DFT results

rVV10 run on rhombohedral Zr2VSe6 (space group R-3), free-standing 2D crystal, 2L finished: net moment = 0.12 μB per atom
HSEsol run on monoclinic Mg5VO6 (space group C2/m), (010) facet, t_film = 13.4 Å (remark: doubtful) finished: net moment = 0.22 μB per atom
DFT-PBEsol run on monoclinic Rh2Co5RuNi4 (space group Cm) (remark: doubtful: it relaxed to a cell whose proportions differ from the given one's by over 8%) finished: net moment = 1.03 μB per atom
rev-vdW-DF2+SOC run on trigonal MnSbTe (space group P3m1), free-standing 2D crystal, 3L finished: net moment = 0.92 μB per atom